{"formula": "clean a-HfO2 slab", "case": "surface Hf atom (bonded to 5 O, and to O of the adsorbate; 1.9 Å below the adsorbate-free surface's top heavy atom) beside reacted EtOH (split into C2H5O (on Hf) and H (on O)), at a coverage of 0.84/nm²", "xc": "HSE06 ΔSCF on r2SCAN+rVV10 geometries", "remark": "its lab check passed, but had no case like this; one small patch, and a learned potential made the glass; other products may be lower; less sure for a transition metal in a compound", "core-level Hf 4f7/2 binding-energy shift (relative to the substrate's own line) [eV]": -0.19}